Calculated properties

DFT-PBEsol run on orthorhombic V2O5 [Pmmn, orthorhombic], +4.5% uniaxial strain along [010], other dimensions held finished: energy relative to the unstrained cell = 15.04 meV/atom, uniaxial stress, positive in tension = 8.209 GPa
DFT-PBEsol run on TeO3 [R-3c, rhombohedral], +3% uniaxial strain along [0001], other dimensions held finished: energy relative to the unstrained cell = 8.319 meV/atom, uniaxial stress, positive in tension = 7.509 GPa